Computed values

* NiHI [P63/mmc], on the lattice of VHI: GGA-PBE mean nearest-neighbour distance 2.116 Å, average distance from the Ni site to its 2 nearest neighbors 1.787 Å
* orthorhombic Mg$_{2}$AsO$_{5}$ [Pnnm, no. 58], -3% [010] uniaxial strain, lateral dimensions fixed: GGA-PBEsol mean nearest-neighbour distance 1.804 Å, shortest As nearest-neighbour distance 1.708 Å, longest As–X distance (X = first-shell neighbor) 1.708 Å
* trigonal ordered Ga$_{0.5}$Al$_{0.5}$N [P3m1, no. 156], +1.6% biaxial strain parallel to (0001), zero out-of-plane strain: r²SCAN mean nearest-neighbour distance 1.927 Å, shortest Al nearest-neighbour distance 1.903 Å, longest Al–X distance (X = first-shell neighbor) 1.933 Å
* rhombohedral ordered Ga$_{0.5}$Al$_{0.5}$P [R3m, no. 160], in the unit cell of GaAlAs$_{2}$: GGA-PBE mean nearest-neighbour distance 2.481 Å, average distance from the P site to its 4 nearest neighbors 2.484 Å
* rhombohedral CaGa$_{2}$P$_{2}$ [R$\bar{3}$m, no. 166], in the unit cell of CaGa$_{2}$As$_{2}$: GGA-PBE mean nearest-neighbour distance 2.634 Å, average distance from the P site to its 3 nearest neighbors 2.535 Å
* hexagonal InNbS$_{4}$ [P$\bar{6}$m2, no. 187], +3% [11$\bar{2}$0] uniaxial strain, lateral dimensions fixed: PBE+D3(BJ) mean nearest-neighbour distance 2.549 Å, shortest Nb nearest-neighbour distance 2.493 Å, longest Nb–X distance (X = first-shell neighbor) 2.508 Å
* tetragonal Ga$_{4}$Al$_{2}$P$_{3}$Sb$_{3}$ [P$\bar{4}$m2, no. 115], in the unit cell of Ga$_{4}$Al$_{2}$P$_{3}$As$_{3}$: GGA-PBE mean nearest-neighbour distance 2.389 Å, average distance from the Sb site to its 4 nearest neighbors 2.534 Å
* SnSe$_{2}$, freestanding sheet: GGA-PBE mean nearest-neighbour distance 2.789 Å, thickness between the outermost atoms 3.452 Å, a 3.795 Å, average distance from the Sn site to its 6 nearest neighbors 2.789 Å
* hexagonal CeAuSn [P6$_{3}$mc, no. 186], +2% [0001] uniaxial strain, lateral dimensions fixed: GGA-PBEsol mean nearest-neighbour distance 2.898 Å, shortest Ce nearest-neighbour distance 3.066 Å, longest Ce–X distance (X = first-shell neighbor) 3.775 Å
* trigonal ordered GaTe$_{0.25}$Se$_{0.75}$ [P3m1, no. 156], [1$\bar{1}$00], [0001] shear strain component = +2.25%: PBE+D3(BJ) mean nearest-neighbour distance 2.491 Å, shortest Te nearest-neighbour distance 2.619 Å, longest Te–X distance (X = first-shell neighbor) 2.623 Å
* rhombohedral ordered Mg$_{0.5}$Zn$_{0.5}$TiO$_{3}$ [R3, no. 146], in the unit cell of MgZnHf$_{2}$O$_{6}$: GGA-PBE mean nearest-neighbour distance 1.925 Å, average distance from the Ti site to its 6 nearest neighbors 2.093 Å
* cubic CdNi$_{3}$O$_{4}$ [Pm$\bar{3}$m, no. 221], +1% [111] uniaxial strain, lateral dimensions fixed: GGA-PBEsol mean nearest-neighbour distance 2.155 Å, shortest Ni nearest-neighbour distance 2.155 Å, longest Ni–X distance (X = first-shell neighbor) 2.155 Å
* rhombohedral Sc$_{2}$Hf$_{3}$C$_{4}$B [R3m, no. 160], in the unit cell of Sc$_{2}$Hf$_{3}$C$_{4}$N: GGA-PBEsol mean nearest-neighbour distance 2.264 Å, average distance from the B site to its 6 nearest neighbors 2.391 Å
* ZrSSe, sheet, on the lattice of TiSSe: GGA-PBEsol mean nearest-neighbour distance 2.545 Å, thickness between the outermost atoms 3.301 Å, average distance from the Zr site to its 6 nearest neighbors 2.572 Å
* Cd3SeTe2 [I-4m2], +1.6% biaxial strain in the (001) plane, other dimensions held: GGA-PBEsol mean nearest-neighbour distance 2.763 Å, shortest Se nearest-neighbour distance 2.701 Å, longest Se–X distance (X = first-shell neighbor) 2.701 Å
* orthorhombic YAlO$_{3}$ [Imma, no. 74], -2.25% [100] uniaxial strain, lateral dimensions fixed: r²SCAN mean nearest-neighbour distance 1.942 Å, shortest Al nearest-neighbour distance 1.859 Å, longest Al–X distance (X = first-shell neighbor) 1.907 Å
* CsCl-type RuAl, +2.4% [110] uniaxial strain, lateral dimensions fixed: GGA-PBE mean nearest-neighbour distance 2.601 Å, shortest Ru nearest-neighbour distance 2.601 Å, longest Ru–X distance (X = first-shell neighbor) 2.643 Å
* delta3-MoN, +1.5% biaxial strain parallel to (0001), zero out-of-plane strain: r²SCAN mean nearest-neighbour distance 2.156 Å, shortest Mo nearest-neighbour distance 2.144 Å, longest Mo–X distance (X = first-shell neighbor) 2.244 Å
* monoclinic TiPtP$_{2}$Cl$_{2}$ [P2/m, no. 10], in the unit cell of ZrPtP$_{2}$Cl$_{2}$: r²SCAN mean nearest-neighbour distance 2.326 Å, average distance from the Ti site to its 6 nearest neighbors 2.593 Å
* ordered Hf$_{0.5}$Ti$_{0.5}$SeTe, freestanding sheet: GGA-PBE mean nearest-neighbour distance 2.670 Å, thickness between the outermost atoms 3.358 Å, a 3.762 Å, lattice parameter b 6.518 Å, average distance from the Ti site to its 6 nearest neighbors 2.700 Å
* hexagonal ordered Hf$_{0.5}$Zr$_{0.5}$N [P$\bar{6}$m2, no. 187], +3% biaxial strain parallel to (0001), zero out-of-plane strain: GGA-PBE mean nearest-neighbour distance 2.324 Å, shortest Zr nearest-neighbour distance 2.331 Å, longest Zr–X distance (X = first-shell neighbor) 2.349 Å
* NbWSe$_{4}$, freestanding sheet, ε$_{biax}$ = +1.5% in plane: GGA-PBEsol mean nearest-neighbour distance 2.546 Å, thickness between the outermost atoms 3.355 Å, shortest W nearest-neighbour distance 2.532 Å, longest W–X distance (X = first-shell neighbor) 2.553 Å
* cubic ordered Mg$_{0.5}$Zn$_{0.5}$Ga$_{2}$O$_{4}$ [F$\bar{4}$3m, no. 216], in the unit cell of MgZnAl$_{4}$O$_{8}$: GGA-PBE mean nearest-neighbour distance 1.926 Å, average distance from the Ga site to its 6 nearest neighbors 1.964 Å
* ordered Al$_{0.625}$Ga$_{0.375}$Te$_{0.5}$Se$_{0.5}$, freestanding sheet, ε$_{biax}$ = -0.8% in plane: GGA-PBEsol mean nearest-neighbour distance 2.516 Å, thickness between the outermost atoms 5.019 Å, shortest Al nearest-neighbour distance 2.466 Å, longest Al–X distance (X = first-shell neighbor) 2.621 Å